Crystal	Symmetry	Theory	Magnetization M [Bohr magnetons per atom]
FeO	P42/mmc	r²SCAN+U	0.00